Compound	Symmetry	Case	Method	Result	observed
Ga2SeS	P3m1, no. 156	-	MACE-MPA-0+D3(BJ) (machine-learned potential)	VRH shear modulus G 21.89 GPa; VRH Young's modulus 54.52 GPa; single-crystal elastic constant C11 103.7 GPa; single-crystal elastic constant C12 32.36 GPa; single-crystal elastic constant C13 9.33 GPa; single-crystal elastic constant C33 45.94 GPa	-
Ta2W3MoC6	Cm, no. 8	-	PET-OMat-S (machine-learned potential)	VRH shear modulus G 213.1 GPa; VRH Young's modulus 527.9 GPa; polycrystalline Poisson's ratio ν (Hill average) 0.238; longitudinal wave velocity of the polycrystalline aggregate 6.707 km s⁻¹; isotropic aggregate V_S 3.930 km s⁻¹; Debye temperature (elastic) 586.1 K	-
LaAl2	Fd-3m, no. 227	on the lattice of CaAl2	PET-OMAD-S (machine-learned potential)	VRH shear modulus G 31.36 GPa; VRH Young's modulus 81.95 GPa; single-crystal elastic constant C11 136.9 GPa; single-crystal elastic constant C12 37.49 GPa; single-crystal elastic constant C44 22.84 GPa; polycrystalline Poisson's ratio ν (Hill average) 0.307	unstrained LaAl2 (Fd-3m): C11 = 144 GPa
Ba2AlTaO6	Fm-3m, no. 225	-	MACE-MPA-0+D3(BJ) (machine-learned potential)	VRH shear modulus G 101.2 GPa; VRH Young's modulus 253.2 GPa; polycrystalline Poisson's ratio ν (Hill average) 0.251; longitudinal wave velocity of the polycrystalline aggregate 6.367 km s⁻¹; isotropic aggregate V_S 3.670 km s⁻¹; Debye temperature (elastic) 518.8 K	-
Hf3ZrC4	Pm-3m, no. 221	on the lattice of Hf3TaC4	MACE-MPA-0 (machine-learned potential)	VRH shear modulus G 220.4 GPa; VRH Young's modulus 539.5 GPa; single-crystal elastic constant C11 651.5 GPa; single-crystal elastic constant C12 163.1 GPa; single-crystal elastic constant C44 205.8 GPa; polycrystalline Poisson's ratio ν (Hill average) 0.224	-
NbAs	I4_1md, no. 109	on the lattice of NbP	PBEsol	VRH shear modulus G 112.3 GPa; VRH Young's modulus 296.1 GPa; single-crystal elastic constant C11 413.0 GPa; single-crystal elastic constant C12 251.2 GPa; single-crystal elastic constant C13 207.6 GPa; single-crystal elastic constant C33 318.2 GPa	-
wurtzite CdO	-	-	MACE-MPA-0 (machine-learned potential)	VRH shear modulus G 18.30 GPa; VRH Young's modulus 51.45 GPa; single-crystal elastic constant C11 126.6 GPa; single-crystal elastic constant C12 90.03 GPa; single-crystal elastic constant C13 77.25 GPa; single-crystal elastic constant C33 96.95 GPa	-
NaNbO2	P63/mmc	-	PET-OMAD-S (machine-learned potential)	VRH shear modulus G 92.66 GPa; VRH Young's modulus 230.1 GPa; single-crystal elastic constant C11 332.7 GPa; single-crystal elastic constant C12 113.8 GPa; single-crystal elastic constant C13 66.01 GPa; single-crystal elastic constant C33 219.9 GPa	-